compound & case & functional & remark & result \\
\hline
gas-phase reaction Cu2Cl2 → 2 CuCl & - & r2SCAN-D4//PBE0-D3(BJ) & not checked against measurements & dissociation enthalpy at 298 K 226.5 kJ/mol \\
methylated a-SiO2 (SiOCH model) with 2.8 Si-CH3 and 1.4 OH per nm² & tris(acetylacetonato)ruthenium adsorbed on a full inhibitor layer of bis(dimethylamino)dimethylsilane (bound by SiMe2(NMe2)2 + H* → SiC4H12N* + C2H7N; 0.7 per nm²), 1.45 nm² supercell & r2SCAN+rVV10 & crowded by its periodic images; one patch of a glass that a learned potential made; the slab may have a lower form & shortest distance from the molecule's O to the surface's H 2.37 Å; height of the precursor's Ru above the undisturbed layer's top heavy atom 0.8 Å; net Bader charge of the adsorbed molecule 0.00 e \\